Calculated properties

Within r2SCAN, tetragonal Fe4LaRbAs4 [P4/mmm, no. 123] is found to have a ρ_calc of 5.95 g/cm³, an energy above the convex hull of competing phases of 28 meV/atom, a cohesive energy of the solid of 4.04 eV per atom and a density of states at the Fermi level of 0.29 per eV per atom. orthorhombic Bi2Sr3O [Cmcm, no. 63] was studied in r2SCAN+rVV10, where its ρ_calc equals 6.32 g/cm³, its energy above the convex hull of competing phases equals 42 meV/atom, its cohesive energy of the solid equals 3.96 eV per atom and its density of states at the Fermi level equals 0.15 per eV per atom.